Computed values

| Formula | Space group | System | Functional | Remark | Result |
|---|---|---|---|---|---|
| α-Al2O3 | R-3c | vacancy of O, charge +1, spin 1/2, about C2 symmetry, nucleus: O with 4 Al at 1.84 to 1.99 Å, 1.84 Å from the atom with the most spin, mean of 2 alike | DD-PBE0 on HSE06 geometries | - | Fermi contact hyperfine coupling a_iso of ¹⁷O -9.86 MHz; ¹⁷O anisotropic hfi parameter (A∥ − a)/2 -2.19 MHz; CQ(¹⁷O) 2.55 MHz; site spin magnetisation (Voronoi-cell integration) 0.015 electrons |
| low quartz (silica) | - | O–O defect pair (O_i–O_i), charge +1, spin 1/2, about C2 symmetry, nucleus: O with 1 O at 1.16 Å, part of the defect and with the most spin, mean of 2 alike | DD-PBE0 on HSE06 geometries | - | Fermi contact hyperfine coupling a_iso of ¹⁷O -53.5 MHz; ¹⁷O anisotropic hfi parameter (A∥ − a)/2 -95.7 MHz; CQ(¹⁷O) 9.88 MHz; site spin magnetisation (Voronoi-cell integration) 0.510 electrons |
| InGaZnO4 (IGZO) | P2/m, no. 10 | vanadium replacing Ga, Ga and Zn ordered in rows, charge +1, spin 1/2, about Cs symmetry, nucleus: O with 1 V at 1.86 Å, 1 Ga at 1.93 Å and 1 Zn at 2.04 Å, 1.86 Å from the atom with the most spin, mean of 2 alike | r2SCAN on HSE06 geometries | in a test radical the isotropic part was over 25% off the all-electron value | Fermi contact hyperfine coupling a_iso of ¹⁷O -1.14 MHz; ¹⁷O anisotropic hfi parameter (A∥ − a)/2 -5.63 MHz |
| sinoite (disilicon dinitride oxide) | - | Si monovacancy (V_Si), charge +1, spin 1/2, about C1 symmetry, nucleus: O with 1 Si at 1.64 Å, with the most spin | HSE06 hybrid DFT | the state is in doubt | Fermi contact hyperfine coupling a_iso of ¹⁷O -36.7 MHz; ¹⁷O anisotropic hfi parameter (A∥ − a)/2 -120 MHz; CQ(¹⁷O) -13.3 MHz; EFG asymmetry parameter η 0.42; site spin magnetisation (Voronoi-cell integration) 0.796 electrons; l = 0 projected spin population in the atom's PAW sphere 0.010 electrons |
| monoclinic hafnium oxide | P21/c, no. 14 | Co interstitial (Co_i), charge 0, spin 1/2, about C1 symmetry, nucleus: O with 1 Co at 2.01 Å and 3 Hf at 2.12 to 2.16 Å, 2.01 Å from the atom with the most spin | PBEsol on HSE06 geometries | - | Fermi contact hyperfine coupling a_iso of ¹⁷O -5.18 MHz; ¹⁷O anisotropic hfi parameter (A∥ − a)/2 -2.29 MHz; CQ(¹⁷O) -1.94 MHz; site spin magnetisation (Voronoi-cell integration) 0.007 electrons |
| anatase titanium dioxide | - | Al replacing Ti (Al_Ti), charge 0, spin 1/2, about Cs symmetry, nucleus: O with 1 Al at 1.94 Å and 2 Ti at 2.07 to 2.28 Å, with the most spin | r2SCAN on HSE06 geometries | a lower, rearranged state exists; in a test radical the isotropic part was over 25% off the all-electron value | Fermi contact hyperfine coupling a_iso of ¹⁷O -98.0 MHz; ¹⁷O anisotropic hfi parameter (A∥ − a)/2 -121 MHz |
| m-zirconia | - | N interstitial (N_i), charge -2, spin 1/2, about C1 symmetry, nucleus: O with 4 Zr at 2.11 to 2.27 Å, 2.67 Å from the atom with the most spin | DD-PBE0 on HSE06 geometries | this charge is never the stable one | Fermi contact hyperfine coupling a_iso of ¹⁷O -10.4 MHz; ¹⁷O anisotropic hfi parameter (A∥ − a)/2 -2.40 MHz; CQ(¹⁷O) -0.88 MHz; site spin magnetisation (Voronoi-cell integration) 0.013 electrons |
| ordered Hf0.5Zr0.5O2 | Pc, no. 7 | H–H defect pair (H_i–H_i), polar orthorhombic phase, Hf and Zr in alternate (001) planes, charge -1, spin 1/2, about C1 symmetry, nucleus: O with 1 H at 2.13 Å, 2 Hf at 2.13 to 2.20 Å and 2 Zr at 2.13 to 2.33 Å, 4.6 Å from the atom with the most spin | DD-PBE0 on HSE06 geometries | this charge is never the stable one | Fermi contact hyperfine coupling a_iso of ¹⁷O -15.9 MHz; ¹⁷O anisotropic hfi parameter (A∥ − a)/2 -5.56 MHz; CQ(¹⁷O) -1.04 MHz; site spin magnetisation (Voronoi-cell integration) 0.036 electrons |
| beta-Ga2O3 | C2/m | N on O's site next to a vacancy of Ga, charge -1, spin 1/2, on the Ga site with 4 O at a mean 1.84 Å and the O site with 3 Ga at a mean 1.87 Å, about C1 symmetry, nucleus: O with 1 N at 1.34 Å and 1 Ga at 2.05 Å, 1.34 Å from the atom with the most spin | DD-PBE0 on HSE06 geometries | this charge is never the stable one | Fermi contact hyperfine coupling a_iso of ¹⁷O -27.8 MHz; ¹⁷O anisotropic hfi parameter (A∥ − a)/2 -44.0 MHz; CQ(¹⁷O) -12.0 MHz; site spin magnetisation (Voronoi-cell integration) 0.247 electrons |
| c-indium oxide | - | vacancy–F defect pair (V_In–F_O), charge -1, spin 1/2, on the In site with 6 O at a mean 2.19 Å, about C1 symmetry, nucleus: O with 3 In at 2.10 to 2.11 Å, 2.99 Å from the atom with the most spin | r2SCAN on HSE06 geometries | this charge is never the stable one; in a test radical the isotropic part was over 25% off the all-electron value | Fermi contact hyperfine coupling a_iso of ¹⁷O -9.74 MHz; ¹⁷O anisotropic hfi parameter (A∥ − a)/2 -9.16 MHz |
| wurtzite ZnO | P63mc | N on O's site next to a vacancy of Zn, charge +1, spin 1, about C1 symmetry, nucleus: O with 4 Zn at 1.93 to 1.99 Å, 3.38 Å from the atom with the most spin | PBEsol on HSE06 geometries | - | Fermi contact hyperfine coupling a_iso of ¹⁷O -4.54 MHz; ¹⁷O anisotropic hfi parameter (A∥ − a)/2 -1.53 MHz; CQ(¹⁷O) -0.67 MHz; site spin magnetisation (Voronoi-cell integration) 0.018 electrons |
| h-BN | P63/mmc | O on N's site, at the measured lattice, charge 0, spin 1/2, about Cs symmetry, nucleus: O with 3 B at 1.44 to 1.61 Å, part of the defect, 1.61 Å from the atom with the most spin | HSE06 hybrid DFT | - | Fermi contact hyperfine coupling a_iso of ¹⁷O -77.9 MHz; ¹⁷O anisotropic hfi parameter (A∥ − a)/2 -5.63 MHz; CQ(¹⁷O) 5.03 MHz; EFG asymmetry parameter η 0.51; site spin magnetisation (Voronoi-cell integration) 0.056 electrons; l = 0 projected spin population in the atom's PAW sphere 0.008 electrons |
| hexagonal lanthanum oxide | P-3m1, no. 164 | N replacing O (N_O), charge 0, spin 1/2, on the O site with 6 La at a mean 2.73 Å, about D3d symmetry, nucleus: O with 4 La at 2.37 to 2.43 Å, 3.14 Å from the atom with the most spin, mean of 6 alike | DD-PBE0 on HSE06 geometries | - | Fermi contact hyperfine coupling a_iso of ¹⁷O -0.72 MHz; ¹⁷O anisotropic hfi parameter (A∥ − a)/2 -1.23 MHz; CQ(¹⁷O) -0.31 MHz; site spin magnetisation (Voronoi-cell integration) 0.006 electrons |
| rutile tin dioxide | P42/mnm, no. 136 | Fe replacing Sn (Fe_Sn), charge 0, spin 2, about D2h symmetry, nucleus: O with 1 Fe at 1.91 Å and 2 Sn at 2.11 to 2.12 Å, 1.91 Å from the atom with the most spin, mean of 4 alike | HSE06 hybrid DFT | - | Fermi contact hyperfine coupling a_iso of ¹⁷O -6.14 MHz; ¹⁷O anisotropic hfi parameter (A∥ − a)/2 3.09 MHz; CQ(¹⁷O) 7.26 MHz; EFG asymmetry parameter η 0.59; site spin magnetisation (Voronoi-cell integration) -0.005 electrons; l = 0 projected spin population in the atom's PAW sphere 0.003 electrons |
| HfSiO4 | I41/amd | vacancy of Si, charge -1, spin 1/2, about C1 symmetry, nucleus: O with 1 O at 1.31 Å and 2 Hf at 2.17 to 2.30 Å, 1.31 Å from the atom with the most spin | r2SCAN on HSE06 geometries | in a test radical the isotropic part was over 25% off the all-electron value | Fermi contact hyperfine coupling a_iso of ¹⁷O -39.0 MHz; ¹⁷O anisotropic hfi parameter (A∥ − a)/2 -47.6 MHz |
| beta-silicon nitride | P63/m, no. 176 | O–Al defect pair (O_i–Al_Si), charge +1, spin 1, about C1 symmetry, nucleus: O with 1 N at 1.45 Å and 1 Al at 1.92 Å, part of the defect, 3.63 Å from the atom with the most spin | PBEsol on HSE06 geometries | - | Fermi contact hyperfine coupling a_iso of ¹⁷O -8.05 MHz; ¹⁷O anisotropic hfi parameter (A∥ − a)/2 -27.4 MHz; site spin magnetisation (Voronoi-cell integration) 0.328 electrons |